## Rb3AlBi2 (space group Ibam)
r²SCAN+rVV10 shifted to the HSE06 gap results
static refractive index n(0): 2.90
optical dielectric constant: 8.42
real refractive index (589 nm): 3.11
static electronic birefringence: 0.178
double refraction for 589 nm light: 0.321
direct optical absorption onset E_onset at 1 μm⁻¹: 0.93 eV

## CoRh5Ir2 (space group #139)
r2SCAN results
total DOS at the Fermi energy calculated with SOC: 1.02 per eV per atom
E_coh (SOC): 5.45 eV per atom